{"formula": "gaseous HfCp(OH)Cl2", "xc": "ωB97X-D3(BJ)", "net dipole moment [D]": 4.60}
{"formula": "Xe–Ir pair (neutral atoms, isolated)", "case": "lowest-energy state found, μ > 0 for Ir(δ+) polarity", "xc": "scalar-relativistic r2SCAN", "permanent dipole moment (PDM) at R = 0.4 Å [D]": -1.55, "permanent dipole moment (PDM) at R = 0.45 Å [D]": -2.31, "permanent dipole moment (PDM) at R = 0.5 Å [D]": -2.61, "permanent dipole moment (PDM) at R = 0.6 Å [D]": -2.51, "permanent dipole moment (PDM) at R = 0.7 Å [D]": -4.47, "permanent dipole moment (PDM) at R = 0.8 Å [D]": -3.07}
{"formula": "gaseous SiH3(CH2SiMe3)", "xc": "PBE0-D3(BJ)", "permanent electric dipole moment [D]": 1.04, "ε_HOMO [eV]": -8.17, "theoretical ε_LUMO − ε_HOMO [eV]": 7.87, "ZPE [kJ/mol]": 426.8, "molar entropy under standard conditions of pressure, 298 K [J/(mol K)]": 427, "harmonic wavenumber of the strongest infrared band [cm^-1]": 2206}
{"formula": "gaseous AsH(NH2)", "case": "name: amidohydridoarsenic", "xc": "ωB97M-V without VV10//ωB97X-D3(BJ)", "net dipole moment [D]": 1.32}